DFT results

| Crystal | Space group | System | Functional | Result |
|---|---|---|---|---|
| orthorhombic AgCNS | Pnnm | -2% uniaxial strain along [001] | PBEsol | hole conductivity effective mass (directional harmonic mean) 0.801 m0; strain energy Es 0.447 meV atom⁻¹; σ_uniaxial (tensile > 0) -0.289 GPa |
| Bi4CaO8Sr | Cm | - | r²SCAN+D3(BJ) | onset energy of strong light absorption (abs. coeff. 10/μm) 3.466 eV; spectral reflectance at 589 nm 16.36 %; 589 nm refractive index 2.358; absorption index k at 589 nm 0.000; 193 nm refractive index 1.985; absorption index k at 193 nm 1.241 |